formula & symmetry & system & method & lattice constant a [Å] & lattice constant c [Å] & mean distance from the doped site to its 4 nearest neighbours [Å] & change in volume per atom [%] \\
\hline
Si$_{3}$Ge$_{2}$Sn & P3m1, No. 156 & arsenic-on-germanium substitution (As$_\text{Ge}$) (next to 4 Si), biaxially strained by +1% in the ordered crystal's own (0001) plane, 1 out of 8 & GGA-PBEsol & 4.066 & 9.757 & 2.482 & -0.539 \\